Crystal; Symmetry; Case; Functional; Remark; Vacuum work function [eV]; experiment
Rh8Pt(110); No. 139; 11.4 Å slab; HSE12s; -; 5.23; -
Hf5TiN5(100); No. 12; 4.7 Å slab; r2SCAN+SOC; -; 3.36; -
NbRuAu(100); No. 63; 9.2 Å slab; MS-B86bl; -; 3.98; -
Al; -; (10-11) film, about 11 Å thick, with cobalt in place of the outermost aluminum; WC; -; 4.29; -
Sc3Ir2Cu(100); No. 65; 4.6 Å slab; DFT-PBEsol; -; 3.42; -
Pt5P2; C2/c; (001) surface, 7.3 Å film; DFT-r2SCAN; -; 5.15; -
MgCu2In; -; (110) film, ca. 11 Å thick; DFT-r2SCAN; -; 4.22; -
LiBa2RuO6(110); No. 225; 8.5 Å slab; DFT-r2SCAN; -; 5.10; -
YbB6(110); No. 221; 5.8 Å slab; DFT-r2SCAN; -; 5.28; YbB6 (Pm-3m): work function = 3.13 eV (thermionic)
Ta5Nb4Pt; -; (110) film, about 9 Å thick ({110} on the underlying cubic axes), with V for the outermost Nb; DFT-PBEsol; -; 4.62; -
Ag8Cu; -; (001) film, ~11 Å slab cut parallel to {311} of the cubic parent structure, with Hg occupying the outermost Ag sites; DFT-PBEsol; doubtful; 4.37; -
Fe2Ge; -; (110) film, about 11 Å thick; HISS; doubtful; 4.32; -
Ta5W4Pt(110); No. 123; 4.6 Å slab; DFT-HSE06; -; 4.71; -
La3Co(100); No. 62; 10.4 Å slab; DFT-HSE06; -; 2.91; -
CaZn; R-3m; (11-20) surface, 8.7 Å film; HSEsol; -; 3.24; -
TaAl(110); No. 141; 11.1 Å slab; DFT-PBEsol; -; 4.13; -
CaY2Pd(110); No. 123; 10.0 Å slab; DFT-PBEsol; -; 2.98; -
TiPdGe(11-20); No. 186; 8.4 Å slab; DFT (LDA); -; 4.64; -
CaPtSi(010); No. 62; 6.5 Å slab; DFT-r2SCAN; -; 3.36; -
MgPdGa(100); No. 62; 5.8 Å slab; DFT-r2SCAN; -; 3.65; -
ScHfZn2; -; (110) film, about 9 Å thick, with yttrium in place of the outermost hafnium; DFT-r2SCAN; -; 3.44; -
BaAg2Ge2(100); No. 139; 9.1 Å slab; optPBE-vdW; -; 3.83; -
α-VIr(100); No. 65; 5.8 Å slab; DFT-PBEsol; -; 4.65; -
CoPd5(100); No. 65; 5.7 Å slab; HSE03; -; 4.87; -